Crystal	System	Functional	Remark	Result
GaN	Li(Ga)-Mg(Ga) complex, net spin 1 μB at charge 0 and 2 μB at charge -1, in a metastable form at charge -1	HISS + one-dimensional multiphonon theory with HSE06 coupling	a lower electronic state was found; such values missed their lab check badly, and real capture can be far faster	electron-capture cross section of the 0 charge state at room temperature, direct multiphonon process 4.4e-14 cm²
GaAs	O(As)-V(As) complex, net spin 1 μB at charge +1 and 0 μB at charge 0, in a metastable form at charge +1	HISS + one-dimensional multiphonon theory with HSE06 coupling	one charge is never the lowest (negative U); one vibration describes it poorly; from an extrapolated curve; such values missed their lab check badly, and real capture can be far faster	hole capture cross section by direct multiphonon emission at room temperature for the defect in charge state 0 7.9e-15 cm²
beta-Ga2O3	Au(Ga), on the Ga site with 6 O neighbours at a mean 2.00 Å, net spin 1 μB at charge +1 and 0 μB at charge 0	DD-r2SCAN + one-dimensional multiphonon theory with HSE06 coupling	the host also self-traps holes; depends on where the coupling is taken; such values missed their lab check badly, and real capture can be far faster	hole capture cross section by direct multiphonon emission at room temperature for the defect in charge state 0 2.4e-20 cm²
β-Si3N4	Al(Si)-Si(N) complex, on the N site with 3 Si neighbours at a mean 1.74 Å, net spin 0 μB at charge 0 and 1 μB at charge -1, in a metastable form at charge 0	HSE06 + one-dimensional multiphonon theory	one charge is never the lowest (negative U); the pair isn't bound at some charges; from an extrapolated curve; other routes probably dominate; depends on where the coupling is taken; such values missed their lab check badly, and real capture can be far faster	hole capture cross section by direct multiphonon emission at room temperature for the defect in charge state -1 3.3e-21 cm²; hole capture cross section by direct multiphonon emission at 150 K for the defect in charge state -1 2.1e-21 cm²; hole capture cross section by direct multiphonon emission at 450 K for the defect in charge state -1 8.4e-21 cm²; nonradiative hole capture coefficient at room temperature, direct multiphonon emission, for a centre initially in charge state -1 3.8e-14 cm³/s; local Arrhenius activation energy of the cross-section for capturing a hole at charge -1, near 300 K 0.04 eV